When PbZnS2 in P63mc is calculated with rVV10, the bulk modulus is 46 GPa. We ran rev-vdW-DF2 on CsCl-type thallium iodide in Pm-3m and found that its bulk modulus is 21 GPa. In the lab, TlI (Cmcm) shows a bulk modulus of 17.1 GPa.